DFT results

Within r2SCAN+rVV10, Rh<sub>2</sub>CuTi<sub>3</sub> in Cmmm, orthorhombic (in the unit cell of Rh<sub>2</sub>CuAl<sub>3</sub>) is found to have a density of states N(E) averaged over approximately E<sub>F</sub> ± 0.2 eV of 0.699 states/eV per atom. In the lab, CdSe (P63mc) shows a bulk modulus of 53.2 GPa (ultrasonics). sphalerite-type CdSe was studied in GGA-PBEsol, where its bulk modulus B equals 52 GPa. Ga<sub>8</sub>Sb<sub>7</sub>As in F-43m, cubic was studied in r²SCAN, where its mean atomic volume equals 28.1 Å^3/atom. Mg<sub>5</sub>ZnSe<sub>6</sub> in Cm, monoclinic was studied in r2SCAN+D3(BJ), where its formation energy equals -1.35 eV per atom.